DFT results

1. bare a-Al₂O₃ slab, ligand transfer O* + SF4 → O-SF3* + F*, which hands F to a top Al atom (originally bonded to 3 O), 1.11 nm² surface cell: r²SCAN+rVV10 (remark: one patch of a glass that a learned potential made) length of the new F-Al bond in the product 1.66 Å, length of the new S-O bond in the product 1.72 Å